Computed values

LiLaSnP<sub>2</sub> (Pmmm) was studied in DFT (PBEsol), where its unit-cell edge length a equals 4.030 Å, its b equals 4.059 Å and its unit-cell parameter c equals 6.255 Å.

Within PET-OMat-S (machine-learned potential), the (110) surface of PdSn4 (Ccce) (8.4 Å film) is found to have a surface energy σ of 0.45 J/m2.